Computed values

formula	system	method	remark	Bader charge of Re (at the easiest hop's saddle) [e]	Bader volume of Re (at the easiest hop's saddle) [Å³]	magnetic moment of Re (at the easiest hop's saddle) [μB]	distance from Re to its nearest atom (at the easiest hop's saddle) [Å]
an extra Re atom in amorphous W4N	relaxed from the largest voids, mean over sites	r2SCAN meta-GGA	a learned potential made the glass	-0.20	16.9	0	2.23